Simulation summary

According to r2SCAN+rVV10, Ac2LaTe6Tl3 (C2/m) has an electrons per atom (filled shells, Ac 6d) of 1.9, an electrons per atom (filled shells, Ac 5f) of 0.4, a band centre from the valence band top (filled shells, Ac 5f) of -2.89 eV, an electrons per atom (filled shells, Te 5s) of 1.7, a band centre from the valence band top (filled shells, Te 5s) of -10.41 eV and an electrons per atom (filled shells, Te 5p) of 4.5.